Computed values

When a Ba–Nb defect pair (Ba_Hf–Nb_Hf) in monoclinic HfO2 (charge -2, spin 1/2, about C1 symmetry, nucleus: O with 1 Nb at 1.92 Å, 1 Hf at 1.98 Å and 1 Ba at 2.37 Å, 1.92 Å from the atom with the most spin) is calculated with DD-PBE0 on HSE06 geometries, the isotropic hyperfine interaction with the oxygen-17 nucleus is 2.60 MHz, the axial component of the ¹⁷O hyperfine tensor, (A∥ − A_iso)/2 is -1.48 MHz, the ¹⁷O quadrupole coupling constant is 2.74 MHz and the atomic spin population (Voronoi partitioning) is 0.006 electrons.
We ran HSE on Mn on Al's site in α-Al2O3 [R-3c] (charge 0, spin 2, about C1 symmetry, nucleus: O with 3 Al at 1.87 to 2.00 Å and 1 Mn at 1.88 Å, 1.88 Å from the atom with the most spin) and found that its isotropic hyperfine interaction with the oxygen-17 nucleus is 1.72 MHz, its axial component of the ¹⁷O hyperfine tensor, (A∥ − A_iso)/2 is 2.27 MHz, its atomic spin population (Voronoi partitioning) is 0.011 electrons, its s-projected spin magnetization within the atom's PAW sphere is -0.001 electrons and its integrated p spin density inside the atomic PAW sphere is -0.009 electrons.